Calculated properties

Crystal	Symmetry	Functional	Result
Ti2SbS	#160	r2SCAN	plasma frequency 4.05 eV; rms Fermi velocity 4.12 ×10⁵ m/s; resistivity times mean free path 13.1 ×10⁻¹⁶ Ω m²; lowest plasma frequency 4.00 eV; highest plasma frequency 4.13 eV; resistivity times mean free path along best axis 12.8 ×10⁻¹⁶ Ω m²
Ga2ZnMg4	#63	r2SCAN	quadrupole coupling size (Ga) 3.44 MHz; highest NQR line (Ga) 1.73 MHz
Ga3CuSr4	#25	r2SCAN	shear modulus 14.5 GPa; Young's modulus 37.5 GPa; Poisson ratio 0.30; density 4.24 g/cm³; hydrostatic bulk modulus 29.9 GPa; universal anisotropy index 0.93
Lu2Ni3P4	P-4m2	r2SCAN	volume 14.5 Å³ per atom
ZnCa3Ge2	#62	r2SCAN	density 3.61 g/cm³
BiRbGeO4	#11	r2SCAN	electrons per atom (filled shells, Ge 4s) 0.6; band centre from the valence band top (filled shells, Ge 4s) -6.53 eV; electrons per atom (filled shells, Ge 4p) 1.0; band centre from the valence band top (filled shells, Ge 4p) -3.83 eV; electrons per atom (filled shells, O 2p) 5.0; band centre from the valence band top (filled shells, O 2p) -2.20 eV
RuMn5Ta6	#71	r2SCAN	mean Bader basin volume (Ta) 14.3 Å³; mean Bader basin volume (Mn) 13.7 Å³; mean Bader basin volume (Ru) 18.6 Å³
La6CoIr2	P21/c	r2SCAN	states at Fermi level with spin-orbit coupling 1.02 per eV per atom; cohesive energy with spin-orbit coupling 4.92 eV/atom